| Formula | Symmetry | Case | Theory | Remark | Result |
|---|---|---|---|---|---|
| GaRu4Nb3 | R-3m, No. 166 | point defect Pd(Ru) (next to 3 Ga, 5 Nb and 6 Ru), x_Pd = 3.57% | DFT-PBEsol | - | density of states within about 0.4 eV of the Fermi energy 0.617 states/eV per atom |
| MnPtCu2 | P4/mmm | neutral Pt vacancy, 32-atom cell, from the pure elements | PET-OMat-S (machine-learned potential) | - | formation enthalpy 2.35 eV |
| SrSbO2Cl | P21/m | (010) surface, 6.2 Å film | SCAN+rVV10 | - | calculated direct band gap 3.762 eV |
| SrGa2B2O7 | Cmcm | neutral Ga interstitial, 48-atom cell, from the pure elements | DFT-HSE06 | - | formation enthalpy 4.93 eV |
| Hg4Se3S | Pm, No. 6 | - | r²SCAN+D3(BJ) | - | V/N 26.8 A^3/atom |
| Ni8CoMn2Fe | P-31m, No. 162 | - | DFT-r2SCAN | - | transverse acoustic velocity v_T in polycrystalline form 2.998 km s⁻¹; Debye temperature (elastic) 447.2 K |
| Bi2In2CuAg | F222, No. 22 | (110) facet, slab thickness = 4.8 Å | DFT-HSE06 | - | calculated band gap E_g 0.00 eV |
| ZnCaAsH | R-3m, No. 166 | - | PET-OMat-S (machine-learned potential) | - | shear modulus (VRH average) 39.41 GPa; isotropic Young's modulus in the Voigt–Reuss–Hill (VRH) scheme 95.07 GPa; elastic stiffness c11 118.5 GPa; elastic stiffness c12 30.87 GPa; elastic stiffness c13 24.69 GPa; elastic stiffness c33 92.28 GPa |
| PdCs2H2 | Pnnm, No. 58 | (001) facet, slab thickness = 16.3 Å | DFT-PBEsol | - | electron affinity 1.21 eV |
| Ga3AlMg2Ge2N8 | Cm, No. 8 | - | DFT-PBEsol | - | median of the optical transition energies 6.958 eV; energy of mixing ΔE_mix (reference states: MgGa2GeN4 and MgAl2GeN4, both in space group Amm2) 0.991 meV atom⁻¹ |
| LaO2 | Immm, No. 71 | point defect Zr(La), 1/10 substitution | DFT-HSE06 | - | calculated largest gap near E_F 2.365 eV; calculated HOMO-LUMO gap 2.365 eV; net μ_spin per cell 1 μ_B; highest spin magnetic moment among all atomic sites 0.381 μ_B |
| Ni2PdCo2 | R3m, No. 160 | point defect Li(Pd), x_Li = 25% | DFT-PBEsol | - | length of lattice vector a 2.501 angstrom; lattice parameter c 30.84 angstrom; average bond length at the dopant site (12 nearest neighbors) 2.563 angstrom; per-atom volume change ΔV/V_0 -2.352 % |
| Bi3In13 | Amm2, No. 38 | neutral point defect V(Bi) (next to 2 Bi and 10 In), 32-atom supercell, Bi-rich conditions | PET-OMAD-S (machine-learned potential) | doubtful: it relaxed to a cell whose proportions differ from the given one's by over 8% | formation enthalpy 0.37 eV |
| PtHfSe2Te2 | Cm, No. 8 | two-dimensional structure, 3 monolayers | r²SCAN+D3(BJ) | - | cleaving energy 0.39 J m-2 |
| Al3NbTi2 | P-3m1, No. 164 | (11-20) facet, slab thickness = 6.8 Å | DFT-PBEsol | - | γ_surf 1.82 J m-2 |
| NiPdCo4 | P-6m2, No. 187 | (11-20) facet, slab thickness = 3.8 Å | DFT-PBEsol | - | density of states within about 0.2 eV of the Fermi energy 1.315 states/eV per atom; spin polarisation in the vicinity of the Fermi level -72.23 %; highest spin magnetic moment among all atomic sites 1.986 μ_B |
| Ga6PAs5 | Cm, No. 8 | (010) facet, slab thickness = 11.9 Å | PBEsol+D3(BJ) | - | electron affinity 4.08 eV |
| Ni2PdPtFe2 | P4/mmm, No. 123 | (110) facet, slab thickness = 7.4 Å | DFT-HSE06 | doubtful: it includes the strain energy of another functional's geometry | γ_surf 1.65 J m-2 |
| In2SiO5 | P-1, No. 2 | neutral point defect V(Si) (site 1 of 2), cell size N_atoms = 32 | DFT-PBEsol | - | net μ_spin per cell 4 μ_B; highest spin magnetic moment among all atomic sites 0.966 μ_B |
| CuGeAsS | R3m, No. 160 | - | SevenNet-0 (machine-learned potential) | - | shear modulus (VRH average) 17.62 GPa; isotropic Young's modulus in the Voigt–Reuss–Hill (VRH) scheme 47.91 GPa; elastic stiffness c11 84.61 GPa; elastic stiffness c12 52.26 GPa; elastic stiffness c13 35.10 GPa; elastic stiffness c33 99.12 GPa |
| GaCoFeTi | F-43m, No. 216 | - | r²SCAN-L | doubtful: it includes the strain energy of another functional's geometry | heat of formation -0.45 eV/atom |
| Bi2Rh3Se2 | C2/m, No. 12 | point defect P(Se), 1/8 substitution | DFT-HSE06 | - | density of states within about 0.4 eV of the Fermi energy 0.287 states/eV per atom |
| BaH2O7Cl2 | C2/c | P substituting for O (site 4 of 4), 1 in 14 | r²SCAN0 | - | calculated largest gap near E_F 3.184 eV; calculated HOMO-LUMO gap 3.184 eV; net μ_spin per cell 1 μ_B; highest spin magnetic moment among all atomic sites 0.387 μ_B |
| MnSrAsO6 | P312, No. 149 | neutral point defect O(i), cell size N_atoms = 27 | DFT-HSE06 | - | density of states within about 0.4 eV of the Fermi energy 0.057 states/eV per atom; spin polarisation in the vicinity of the Fermi level 97.58 %; net μ_spin per cell 6 μ_B; highest spin magnetic moment among all atomic sites 2.677 μ_B |
| GaRh3CaGe | P-6m2, No. 187 | point defect Li(Ga), 1/6 substitution | DFT-r2SCAN | - | length of lattice vector a 5.636 angstrom; lattice parameter c 3.709 angstrom; average bond length at the dopant site (6 nearest neighbors) 2.501 angstrom; per-atom volume change ΔV/V_0 -0.448 % |
| NbZr3Te8 | R-3m, No. 166 | two-dimensional structure, 1L | r²SCAN+D3(BJ) | - | cleaving energy 0.34 J m-2 |
| ScYS3 | Cmcm, No. 63 | - | DFT (LDA) | - | V/N 19.4 A^3/atom |
| Ta2Zn3O8 | C2/c, No. 15 | point defect S(O) (site 4 of 4), 1/16 substitution | DFT-PBEsol | - | substitutional energy 2.76 eV |
| LaMg4Ba3 | P4/mmm, No. 123 | - | PET-OMAD-S (machine-learned potential) | - | V/N 36.5 A^3/atom |
| Sn2Ag2Mg2Sr | R-3m, No. 166 | (10-10) facet, slab thickness = 4.1 Å | DFT-r2SCAN | - | calculated band gap E_g 0.00 eV |
| Ba3Ge4 | Immm, No. 71 | (100) facet, slab thickness = 4.2 Å | DFT-r2SCAN | - | density of states within about 0.2 eV of the Fermi energy 0.951 states/eV per atom |
| AlInCu2S2Se2 | C2, No. 5 | (100) facet, slab thickness = 8.3 Å | DFT-PBEsol | - | ionization energy 4.83 eV |